## α-cristobalite SiO₂(101) surface with 4.9 single silanol groups per nm², band of the Si-O stretch of OH bonded to Si (2 modes per cell) at the reacting site after the step Hf-O-H* + SiH(NMe2)3 → Hf-O-SiH(NMe2)2* + HNMe2 (earlier: HfCl4 binds at O-H and loses Cl as HCl, then H2O replaces the grafted group's Cl with OH, releasing HCl (three times)), supercell cross-section 1.6 nm²
r²SCAN+rVV10 results
remark: such values missed their lab check in r2SCAN+rVV10; the product may have lower forms
intensity-weighted average harmonic wavenumber: 969 cm-1
harmonic vibrational frequency upon H-to-D isotopic substitution: 966 cm-1